Simulation summary

Formula; Symmetry; Functional; Result
TiFeNiGa; F-43m, cubic; r2SCAN+SOC; "magneto-crystalline anisotropy energy density K_MCA -0.16 MJ/m³; magnetocrystalline energy -0.051 meV per magnetic atom"
Mn3CrSe8; R-3m, rhombohedral; r2SCAN+SOC; "magneto-crystalline anisotropy energy density K_MCA 0.49 MJ/m³; magnetocrystalline energy 0.20 meV per magnetic atom; anisotropy field 2.4 T"
Zr4CoCu; P4/mcc; r2SCAN+SOC; "magneto-crystalline anisotropy energy density K_MCA -0.023 MJ/m³; magnetocrystalline energy -0.016 meV per magnetic atom"
YFeCo3B; P6/mmm, hexagonal; r2SCAN+SOC; "magneto-crystalline anisotropy energy density K_MCA -1.32 MJ/m³; magnetocrystalline energy -0.16 meV per magnetic atom"